Calculated properties

crystal & system & theory & remark & Fermi level above the conduction band edge (undoped host with as many electrons in rigid bands) [eV] & density of states at the Fermi level (undoped host with as many electrons in rigid bands) [per eV per cm³] \\
\hline
anatase TiO$_{2}$ (I41/amd) with Ta/(Ta+Ti) = 6.25% (1.8×10²¹ cm⁻³) & periodically repeated neutral dopants, lattice constants fixed at the undoped r2SCAN values, no SOC & TASK on r2SCAN geometries & not checked against measurements & 0.431 & 8.7e+21 \\